Calculated properties

[r²SCAN + SOC] Rb2KTiOF5 [No. 107]: spin-splitting energy ΔE (VB) = 0.00 meV, conduction-band spin splitting = 0.00 meV